DFT results

AlInTeS2 in Cm
functional: HSE06+D3(BJ)
calculated Eg: 1.12 eV